compound; space group; system; method; remark; result
decomposition of adsorbed Al(CH3)Cl to adsorbed AlCl and adsorbed CH3 on the Co(0001) surface; -; -; harmonic transition-state theory on optB88-vdW//rev-vdW-DF2; "the same calculation in rev-vdW-DF2 missed its lab check on barriers; no saddle, as the path falls straight to the products"; "log10 of the forward rate constant in s⁻¹ at 200 °C 8.7; log10 of the forward rate constant in s⁻¹ at 300 °C 9.2; log10 of the forward rate constant in s⁻¹ at 400 °C 9.5; base-10 logarithm of the per-site reverse rate constant in s⁻¹ at 300 °C and unit coverages 9.1"
an isolated pair of neutral Rh atoms; -; lowest electronic state found, head-on collision, by centre-of-mass energy; scalar-relativistic CCSD(T); not checked against measurements; "distance of closest approach at 1 eV 1.758 angstrom; distance of closest approach at 3 eV 1.688 angstrom; distance of closest approach at 10 eV 1.552 angstrom; distance of closest approach at 30 eV 1.368 angstrom; distance of closest approach at 100 eV 1.130 angstrom; distance of closest approach at 300 eV 0.913 angstrom"
the gas-phase dissociation Mo(CO)(PH3) → Mo(PH3) + CO; -; -; B2GP-PLYP-D3(BJ)//ωB97X-D3(BJ); "not checked against measurements; a ground state's spin is unsure; a species has a lower, rearranged form; the neutral has a lower form"; bond cleavage energy at 0 K 1.70 eV
A-type La2O3; -; point defect Sc(La), under the most favourable growth conditions for the dopant, Δμ_Sc = -0.79 eV and Δμ_La = 0 eV relative to the elemental phases; r2SCAN with HSE06 band edges; not checked against measurements; "formation energy in the +2 charge state with the Fermi level at the valence band maximum -0.49 eV; formation energy in the 0 charge state with the Fermi level at the valence band maximum 1.17 eV; formation energy in the -1 charge state with the Fermi level at the valence band maximum 5.99 eV; formation energy with the Fermi level at midgap 1.17 eV"
bare α-Al2O3(0001); -; C atom (bonded to H and 2 C, and to Al of the surface) of intact adsorbed thiophene, coverage 0.73 per nm²; r2SCAN on r2SCAN+rVV10 geometries; -; "ground-state QTAIM charge of C -0.20 e; Bader charge on core-ionised C, counting the hole's positive charge -1.36 e; core-hole-induced increase in the adsorbate's Bader electron count (overestimates CT) 0.11"
the reaction Cu(acac)* → Cu* + acac* on Cu(111); -; acac: acetylacetonate; r2SCAN+rVV10//rev-vdW-DF2; this method puts whole depositions too far uphill; reaction energy E_rxn, non-interacting separate adsorbates 0.52 eV
β-Si3N4(0001) with 6.0 F and 6.0 NH per nm²; -; ligand transfer F* + SiCl4 → Cl* + SiFCl3, which hands Cl to a top Si atom (originally bonded to 3 N and 1 F), 1.50 nm² cell; ωB97M-V//r2SCAN+rVV10 with a CCSD(T) cluster correction; not checked against measurements; "initial-state adsorption energy E_ads (negative values indicate binding) -0.40 eV; E_rxn, isolated reactants to isolated products 0.09 eV; ΔE_rxn (separated reactants → adsorbed products, before desorption) -0.36 eV; desorption energy of the volatile product 0.44 eV"
an adatom of Sb on free-standing monolayer 2H-WSe2; -; -; DFT-HSE06; such sites, shapes and spins missed their lab check; "out-of-plane height of Sb above the monolayer's outer atomic plane in the 0 charge state 3.58 angstrom; Bader (QTAIM) charge of the Sb atom, q = 0 0.03 e; overall spin moment when the charge is -1 0.0 μ_B; distance from Sb to the nearest Se atom, charge state q = -1 2.47 angstrom; out-of-plane height of Sb above the monolayer's outer atomic plane in the -1 charge state 2.46 angstrom; Bader (QTAIM) charge of the Sb atom, q = -1 -0.18 e"
amorphous 5:1:3 indium-gallium-zinc oxide; -; "O atom (bonded to 3 In and 1 Zn; 2.68 Å from the defect) at an O vacancy holding one H (charge +1; as H on metal; the missing O was bonded to 3 In and 1 Zn; nearest metals Zn at 1.6 Å, In at 2.1 Å, In at 2.6 Å, Zn at 3.0 Å and In at 3.0 Å)"; DFT-r2SCAN; "not checked against measurements; a learned potential made the glass; without the cell's charged background, about 0.2 eV higher per unit of positive charge; with the core hole its sign may differ"; "O 1s binding energy shift without final-state effects, relative to the O average in the defect-free film 0.09 eV; change in the atom's initial-state O 1s binding energy on introducing the defect -0.07 eV"
amorphous-phase In2O3; -; "O atom (bonded to 4 In; to 3 In without the defect; 2.96 Å from the defect) at an O vacancy (charge +2; the missing O was bonded to 4 In; nearest metals In at 2.1 Å, In at 2.2 Å, In at 2.3 Å, In at 2.7 Å and In at 3.5 Å)"; DFT-r2SCAN; "such values missed their lab check; a learned potential made the glass; the structure isn't a minimum in HSE06; includes a lasting rearrangement of the glass"; "¹⁷O quadrupolar coupling constant C_Q 3.22 MHz; asymmetry parameter η of the electric field gradient tensor 0.09"
face-centered cubic Au; -; Va(Au)-mediated Cu(Au) diffusion, path: the lowest for long-range travel; DFT-r2SCAN; -; migration energy ΔE_m 0.51 eV
CH3C(CH2)NC(CH3)NCCH3 adsorption on Ni-terminated δ-Ni2Si(100), axes ordered b < a < c; -; -; rev-vdW-DF2; -; "shortest adsorbate-to-substrate C–Ni bond distance 1.84 angstrom; shortest adsorbate-to-substrate N–Ni bond distance 1.91 angstrom; shortest adsorbate-to-substrate N–Si bond distance 1.90 angstrom; longest carbon-carbon bond length in the adsorbate 1.51 angstrom; maximum C-N bond length within the adsorbate 1.44 angstrom"
orthorhombic HfSi; Pnma; (101) surface plane, outer planes as cut: Hf/Hf/HfSi/Si at depths of 0.0/0.4/1.5/1.9 Å, axes: 6.9 × 3.8 × 5.2 Å; r2SCAN+rVV10//rev-vdW-DF2; not checked against measurements; specific surface energy (at mid-range chemical potentials) 3.13 J m-2
Si(100)-(2×1), with one H on each dimer atom; -; MoO2Br2 adsorbed, 1.18 nm² cell; rev-vdW-DF2//r2SCAN+rVV10; not checked against measurements; adsorption energy of the intact molecule, negative when bound -0.41 eV
melt-quenched amorphous InGaZnO4 (quench rate 270 K/ps); -; "O atom (neighbours Ga at 1.83 Å (which has 4 O), In at 2.10 Å (4 O), In at 2.19 Å (4 O); 2.53 Å from the defect) at interstitial H (charge -1; as H on metal; nearest metals Ga at 1.7 Å, In at 2.0 Å, In at 2.7 Å, Ga at 3.1 Å and Ga at 3.1 Å)"; r2SCAN ΔSCF; "not checked against measurements; a learned potential made the glass; usually not the lowest form at this charge; without the cell's charged background, about 0.2 eV higher per unit of positive charge"; O 1s BE shift vs. mean O BE of the defect-free film 0.04 eV
isolated neutral Ge–Ge diatomic system; -; lowest-energy state found, with respect to the isolated atoms; scalar-relativistic r2SCAN; not checked against measurements; "energy relative to the separated atoms at R = 0.6 Å 898.5 eV; energy relative to the separated atoms at R = 0.7 Å 527.8 eV; energy relative to the separated atoms at R = 0.8 Å 297.2 eV; energy relative to the separated atoms at R = 0.9 Å 170.9 eV; energy relative to the separated atoms at R = 1 Å 102.0 eV; energy relative to the separated atoms at R = 1.1 Å 62.60 eV"
CHNH2* fragmentation step giving NH2* + CH* on an Al3Sc(111) slab with an Al/Sc mixed termination; -; -; optB88-vdW//rev-vdW-DF2; the same calculation in rev-vdW-DF2 missed its lab check; transition-state energy relative to the adsorbed reactant 1.00 eV
polar orthorhombic (Pca21) ZrO2 with Sr on 3.12% of the cation sites and compensating vacancies on 1.56% of the O sites; -; (001) film at +1% biaxial strain, one quasi-random Zr31SrO63 cell; DFT-PBEsol; not checked against measurements; "one third of the trace of the static dielectric tensor at fixed strain 27.8; film k value (static, out-of-plane, fixed strain) 29.4; mean optical dielectric constant 5.44; κ along the long axis a (static, fixed strain) 23.7; constant-strain static dielectric constant, b-axis component 30.3; polar-axis (c) static dielectric constant, strain-clamped 29.4"
Ir; Fm-3m; Cl on Ir's site; DFT-r2SCAN; -; "relaxation volume V_rel calculated with a supercell of 216 lattice sites 4.4 Å3; distance from the point-defect atom to the closest iridium atom 2.33 angstrom; distance of the Cl defect atom from the centre of its site 0.61 angstrom; Bader net charge of the chlorine atom forming the defect -0.31 e"
amorphous TiO2 with 4.1 OH/nm²; -; "HfCl4 adsorbed on a full inhibitor layer of acetylacetone (enol) (bound by Hacac + OH* → C5H7O2* + H2O; 2.0 per nm²), less one molecule per cell,, 1.46 nm² of surface per supercell"; transition-state theory on optB88-vdW//r2SCAN+rVV10; "not checked against measurements; a better pose may have been missed; one patch of a glass that a learned potential made; with estimated vibrations"; "activation energy for molecular desorption from the Arrhenius equation at 250 °C 1.64 eV; common logarithm of k_des in s⁻¹ for the molecularly adsorbed species leaving intact at 150 °C -1.5; common logarithm of k_des in s⁻¹ for the molecularly adsorbed species leaving intact at 250 °C 2.2; common logarithm of k_des in s⁻¹ for the molecularly adsorbed species leaving intact at 350 °C 4.7"
the reaction cyclo[CH2CH2CH2CH2CH]* → cyclo[CH2CH2CH2CHCH]* + H* on Al-terminated RuAl(100); -; -; harmonic transition-state theory on RPBE//rev-vdW-DF2; -; "log10 of the forward rate constant in s⁻¹ at 200 °C 2.3; log10 of the forward rate constant in s⁻¹ at 300 °C 4.2; log10 of the forward rate constant in s⁻¹ at 400 °C 5.6; base-10 logarithm of the per-site reverse rate constant in s⁻¹ at 300 °C and unit coverages 7.2"
amorphous ternary oxide containing gallium and zinc in a mole ratio of 1 to 2; -; "Zn atom (bonded to 4 O; 2.59 Å from the defect) at an O vacancy (charge 0; the missing O was bonded to 2 Ga and 2 Zn; nearest metals Ga at 1.6 Å, Ga at 1.7 Å, Zn at 2.6 Å, Zn at 2.8 Å and Zn at 3.3 Å)"; DFT-r2SCAN; "not checked against measurements; a learned potential made the glass; includes a lasting rearrangement of the glass; with the core hole its sign may differ"; "Zn 1s binding energy shift without final-state effects, relative to the Zn average in the defect-free film 0.28 eV; change in the atom's initial-state Zn 1s binding energy on introducing the defect 0.33 eV"
aqueous-phase scission of the silicon–oxygen bond in Si(OH)F2-OSiH3 (a molecular model for SiO2) by H3PO4; -; microsolvated by 3 extra waters, 1 mol/L etchant, associative route; ωB97M-V/SMD//B3LYP-D4; "this method missed its lab check; the change with temperature is unreliable"; "Gibbs energy of activation at 80 °C taken as the largest increase from the reactants or any preceding minimum 59.5 kJ/mol; log10 of the Eyring rate constant per bond (s⁻¹) at 80 °C and 1 M etchant 4.1; Gibbs energy of activation at 160 °C taken as the largest increase from the reactants or any preceding minimum 75.6 kJ/mol; log10 of the Eyring rate constant per bond (s⁻¹) at 160 °C and 1 M etchant 3.8"
Al3Zr; I4/mmm; Zr on Al's site paired with interstitial Al, lowest such form found, D023 structure; RPBE + dilute-defect thermodynamics; not checked against measurements; "effective formation energy at 300 °C in the stoichiometric crystal 3.45 eV; effective defect formation energy E_f,eff from the local Arrhenius slope of concentration at 300 °C, off-stoichiometric with 0.2 at.% excess Al 4.84 eV; effective defect formation energy E_f,eff from the local Arrhenius slope of concentration at 300 °C, off-stoichiometric with 0.2 at.% excess Zr 2.38 eV"